Calculated properties

MACE-MPA-0 (machine-learned potential) predicts that the neutral O vacancy (VO) in rutile GeO2 [P42/mnm, #136] (oxygen-rich, 24 atoms/cell) has a formation energy of 4.46 eV. PBE gives neutral Sb on the Pd site (SbPd) in Pd2BiSb [P-6m2, #187] (32-atom simulation cell, with respect to the elemental phases) a formation energy of 1.51 eV.